DFT results

PdNiGe$_{2}$ (#99), fixed PdNiSi$_{2}$ cell; revTPSS; density of states within about 0.2 eV of the Fermi level: 0.284 states/eV per atom; mean Fermi velocity: 6.675 10⁵ m/s
CeCoNiAs$_{2}$ (#129); r2SCAN+SOC; density of states within about 0.2 eV of the Fermi level: 0.745 states/eV per atom